First-principles data

When Sn on Zn's site near the interface of amorphous Al2O3 on amorphous InGaZn4O7 (3.7 Å into the amorphous InGaZn4O7 from interface 2, at a site bonded to 5 O) is calculated with HSE (remark: one site in one model; shallow levels aren't counted), the thermodynamically stable charge state for all Fermi levels in the gap of amorphous InGaZn₄O₇ is 2 e.